Computed values

Task: estimate the DFT (PBEsol) result for TaSiC2 (space group Cm).
Answer: density of states within about 0.2 eV of the Fermi energy 0.336 states/eV per atom

Task: estimate the WC result for the (100) surface of NiCu3 (space group I4/mmm) (8.9 Å film).
Answer: density of states within about 0.2 eV of the Fermi energy 0.514 states/eV per atom

Q: What does AM05 give for a BaLa3(10-10) slab (space group R-3m, no. 166) (d_slab = 10.8 Å)?
A: The density of states within about 0.2 eV of the Fermi energy is 1.684 states/eV per atom.

Task: estimate the MS-PBEl result for Mn2Au3Al (space group P4mm).
Answer: density of states within about 0.2 eV of the Fermi energy 0.290 states/eV per atom, spin polarization ratio near the Fermi energy -5.52 % and maximum atom-resolved spin moment 4.139 Bohr magnetons

Task: estimate the HSE06 hybrid DFT result for Au7CuAl2 (space group I4/mmm).
Answer: density of states within about 0.2 eV of the Fermi energy 0.244 states/eV per atom

Q: What does HSE06 hybrid DFT give for the (11-20) surface of V4ZnC2S (space group P-6m2) (6.0 Å film)?
A: The density of states within about 0.2 eV of the Fermi energy is 0.480 states/eV per atom.

Q: What does DFT (PBEsol) give for a Pt3Sb2(110) slab (space group Ibam, no. 72) (d_slab = 11.1 Å)?
A: The density of states within about 0.2 eV of the Fermi energy is 0.469 states/eV per atom.

Task: estimate the HISS result for a (101)-oriented film of V5W4Ru (≈9-Å-thick layer, film plane {510} in the underlying cubic frame, outermost V exchanged for Ta).
Answer: density of states within about 0.2 eV of the Fermi energy 0.468 states/eV per atom

Task: estimate the HISS result for a D1a WNi4(101) slab (d_slab = 11.9 Å).
Answer: density of states within about 0.2 eV of the Fermi energy 0.438 states/eV per atom

Task: estimate the DFT (PBEsol) result for a (11-20)-oriented film of MgScIr2Ga2 (thickness ~9 Å, Al replacing the outermost Ga atoms) (remark: doubtful).
Answer: density of states within about 0.2 eV of the Fermi energy 0.396 states/eV per atom

Q: What does WC give for a Nb2Ru(11-20) slab (space group P-3m1, no. 164) (d_slab = 9.0 Å)?
A: The density of states within about 0.2 eV of the Fermi energy is 0.911 states/eV per atom.

Q: What does r2SCAN+rVV10 give for a Hf6CoPd2(010) slab (space group Amm2, no. 38) (d_slab = 20.6 Å)?
A: The density of states within about 0.2 eV of the Fermi energy is 0.931 states/eV per atom.